First-principles data

CoRu3 [P-6m2] | r2SCAN | C<sub>11</sub> 533 GPa | C<sub>12</sub> 186 GPa | C<sub>13</sub> 160 GPa | C<sub>33</sub> 539 GPa | C<sub>44</sub> 137 GPa
YRuRhSi<sub>2</sub> [No. 119] | r2SCAN | reflectance at 450 nm 40 % | reflectance at 550 nm 54 % | reflectance at 633 nm 50 % | reflectance at 650 nm 50 %